{"compound": "Sr₂PdSi", "space_group": "Amm2", "method": "r²SCAN", "orbital-resolved DOS at EF for Sr 4d (eV⁻¹ per Sr atom)": 0.46, "orbital-resolved DOS at EF for Pd 4d (eV⁻¹ per Pd atom)": 0.23, "orbital-resolved DOS at EF for Si 3p (eV⁻¹ per Si atom)": 0.62}
{"compound": "AlIrO4", "space_group": "Cmmm", "method": "r²SCAN", "orbital-resolved DOS at EF for Al 3p (eV⁻¹ per Al atom)": 0.005, "orbital-resolved DOS at EF for Ir 5d (eV⁻¹ per Ir atom)": 0.10, "orbital-resolved DOS at EF for O 2p (eV⁻¹ per O atom)": 0.022}
{"compound": "La3Pt4Ge4", "space_group": "Immm", "method": "r²SCAN", "orbital-resolved DOS at EF for La 5d (eV⁻¹ per La atom)": 0.77, "orbital-resolved DOS at EF for La 4f (eV⁻¹ per La atom)": 0.088, "orbital-resolved DOS at EF for Pt 5d (eV⁻¹ per Pt atom)": 0.37, "orbital-resolved DOS at EF for Ge 4s (eV⁻¹ per Ge atom)": 0.033, "orbital-resolved DOS at EF for Ge 4p (eV⁻¹ per Ge atom)": 0.46}
{"compound": "CmNi₂Pt₃", "space_group": "P6/mmm", "method": "r²SCAN", "Cm 6d PDOS at EF (states/eV/Cm atom)": 0.29, "Cm 5f PDOS at EF (states/eV/Cm atom)": 0.059, "orbital-resolved DOS at EF for Ni 3d (eV⁻¹ per Ni atom)": 1.06, "orbital-resolved DOS at EF for Pt 5d (eV⁻¹ per Pt atom)": 0.66}
{"compound": "NaMn₃(CO₃)₄", "space_group": "R32", "method": "r2SCAN+U", "orbital-resolved DOS at EF for Mn 3d (eV⁻¹ per Mn atom)": 0.74, "orbital-resolved DOS at EF for C 2p (eV⁻¹ per C atom)": 0.016, "orbital-resolved DOS at EF for O 2p (eV⁻¹ per O atom)": 0.22}
{"compound": "Sr₂Pd₃CuAs₄", "space_group": "P4̄m2", "method": "r²SCAN", "orbital-resolved DOS at EF for Sr 4d (eV⁻¹ per Sr atom)": 0.23, "orbital-resolved DOS at EF for Pd 4d (eV⁻¹ per Pd atom)": 0.30, "orbital-resolved DOS at EF for Cu 3d (eV⁻¹ per Cu atom)": 0.16, "orbital-resolved DOS at EF for As 4s (eV⁻¹ per As atom)": 0.040, "orbital-resolved DOS at EF for As 4p (eV⁻¹ per As atom)": 0.44}
{"compound": "Mn₃Pd₂₀P₆", "space_group": "Fm3̄m", "method": "r²SCAN", "orbital-resolved DOS at EF for Mn 3d (eV⁻¹ per Mn atom)": 0.13, "orbital-resolved DOS at EF for Pd 4d (eV⁻¹ per Pd atom)": 0.19, "orbital-resolved DOS at EF for P 3p (eV⁻¹ per P atom)": 0.28}
{"compound": "FeCo₇Rh₂", "space_group": "P1̄", "method": "r²SCAN", "orbital-resolved DOS at EF for Fe 3d (eV⁻¹ per Fe atom)": 0.46, "orbital-resolved DOS at EF for Co 3d (eV⁻¹ per Co atom)": 0.67, "orbital-resolved DOS at EF for Rh 4d (eV⁻¹ per Rh atom)": 0.56}
{"compound": "TiTaMn₄", "space_group": "F4̄3m", "method": "r²SCAN", "orbital-resolved DOS at EF for Ti 3d (eV⁻¹ per Ti atom)": 1.06, "orbital-resolved DOS at EF for Ta 5d (eV⁻¹ per Ta atom)": 0.54, "orbital-resolved DOS at EF for Mn 3d (eV⁻¹ per Mn atom)": 0.75}
{"compound": "ordered CaNi₂Sb₀.₅As₁.₅", "space_group": "P4̄m2", "method": "r²SCAN", "orbital-resolved DOS at EF for Ca 3d (eV⁻¹ per Ca atom)": 0.28, "orbital-resolved DOS at EF for Ni 3d (eV⁻¹ per Ni atom)": 0.73, "orbital-resolved DOS at EF for Sb 5s (eV⁻¹ per Sb atom)": 0.074, "orbital-resolved DOS at EF for Sb 5p (eV⁻¹ per Sb atom)": 0.33, "orbital-resolved DOS at EF for As 4s (eV⁻¹ per As atom)": 0.058, "orbital-resolved DOS at EF for As 4p (eV⁻¹ per As atom)": 0.42}
{"compound": "HfWGa", "space_group": "Pmmn", "method": "r²SCAN", "orbital-resolved DOS at EF for Hf 5d (eV⁻¹ per Hf atom)": 0.55, "orbital-resolved DOS at EF for W 5d (eV⁻¹ per W atom)": 0.42, "orbital-resolved DOS at EF for Ga 4s (eV⁻¹ per Ga atom)": 0.009, "orbital-resolved DOS at EF for Ga 4p (eV⁻¹ per Ga atom)": 0.10}
{"compound": "Na₂Au₃TlAs₂", "space_group": "R3̄m", "method": "r²SCAN", "orbital-resolved DOS at EF for Au 5d (eV⁻¹ per Au atom)": 0.028, "orbital-resolved DOS at EF for Tl 6s (eV⁻¹ per Tl atom)": 0.00, "orbital-resolved DOS at EF for Tl 6p (eV⁻¹ per Tl atom)": 0.027, "orbital-resolved DOS at EF for As 4s (eV⁻¹ per As atom)": 0.00, "orbital-resolved DOS at EF for As 4p (eV⁻¹ per As atom)": 0.047}
{"compound": "Y3Co2Ge7", "space_group": "Cmmm", "method": "r²SCAN", "orbital-resolved DOS at EF for Y 4d (eV⁻¹ per Y atom)": 0.46, "orbital-resolved DOS at EF for Co 3d (eV⁻¹ per Co atom)": 0.98, "orbital-resolved DOS at EF for Ge 4s (eV⁻¹ per Ge atom)": 0.053, "orbital-resolved DOS at EF for Ge 4p (eV⁻¹ per Ge atom)": 0.28}
{"compound": "La₆NiZn₅", "space_group": "Immm", "method": "r²SCAN", "orbital-resolved DOS at EF for La 5d (eV⁻¹ per La atom)": 0.94, "orbital-resolved DOS at EF for La 4f (eV⁻¹ per La atom)": 0.11, "orbital-resolved DOS at EF for Ni 3d (eV⁻¹ per Ni atom)": 0.39, "orbital-resolved DOS at EF for Zn 3d (eV⁻¹ per Zn atom)": 0.013}
{"compound": "BaCaRh2N2", "space_group": "P-4m2", "method": "r²SCAN", "orbital-resolved DOS at EF for Ba 5d (eV⁻¹ per Ba atom)": 0.21, "orbital-resolved DOS at EF for Ca 3d (eV⁻¹ per Ca atom)": 0.15, "orbital-resolved DOS at EF for Rh 4d (eV⁻¹ per Rh atom)": 0.56, "orbital-resolved DOS at EF for N 2p (eV⁻¹ per N atom)": 0.28}
{"compound": "ScAu₂Sn", "space_group": "Fm3̄m", "method": "r²SCAN", "orbital-resolved DOS at EF for Sc 3d (eV⁻¹ per Sc atom)": 0.53, "orbital-resolved DOS at EF for Au 5d (eV⁻¹ per Au atom)": 0.050, "orbital-resolved DOS at EF for Sn 5s (eV⁻¹ per Sn atom)": 0.12, "orbital-resolved DOS at EF for Sn 5p (eV⁻¹ per Sn atom)": 0.22}